First-principles data

Ir$_3$RhLa$_2$Si$_4$ [P$\bar{4}$m2, No. 115]; DFT-r2SCAN; mean Bader basin volume (La): 20.0 Å³; mean Bader basin volume (Rh): 18.4 Å³; mean Bader basin volume (Ir): 21.6 Å³; mean Bader basin volume (Si): 13.3 Å³
Y2ScAlS6 [R3]; DFT-r2SCAN; mean Bader basin volume (Y): 14.9 Å³; mean Bader basin volume (Sc): 10.2 Å³; mean Bader basin volume (Al): 4.9 Å³; mean Bader basin volume (S): 28.9 Å³
Zn$_3$Ag$_2$La$_3$ [Cmcm, No. 63]; DFT-r2SCAN; mean Bader basin volume (La): 25.5 Å³; mean Bader basin volume (Ag): 25.5 Å³; mean Bader basin volume (Zn): 22.8 Å³
Ti$_3$Y$_4$GeO$_{14}$ [R$\bar{3}$m, No. 166]; DFT-r2SCAN; mean Bader basin volume (Y): 12.1 Å³; mean Bader basin volume (Ti): 6.8 Å³; mean Bader basin volume (Ge): 6.2 Å³; mean Bader basin volume (O): 12.8 Å³